{"compound": "4H-SiC", "space_group": "P63mc", "system": "C on Si's site next to Mg on Si's site, 4H polytype, charge +1, spin 3/2, on the hexagonal site of Si and the quasi-cubic site of Si, about Cs symmetry, nucleus: C with 3 Si at 1.86 Å and 1 Mg at 2.24 Å, 5.23 Å from the atom with the most spin", "method": "DD-PBE0 on HSE06 geometries", "isotropic ¹³C hyperfine coupling a [MHz]": 14.7, "axial ¹³C hyperfine coupling b (A∥ = a + 2b) [MHz]": 11.9, "net spin on the atom (in its Voronoi cell) [electrons]": 0.388}
{"compound": "C", "space_group": "Fd-3m", "system": "vacancy of C next to a vacancy of C, charge -1, spin 1/2, about Cs symmetry, nucleus: C with 3 C at 1.50 Å, with the most spin, mean of 2 alike", "method": "DD-PBE0 on HSE06 geometries", "remark": "may be spin-contaminated", "isotropic ¹³C hyperfine coupling a [MHz]": 260, "axial ¹³C hyperfine coupling b (A∥ = a + 2b) [MHz]": 51.9, "net spin on the atom (in its Voronoi cell) [electrons]": 0.494}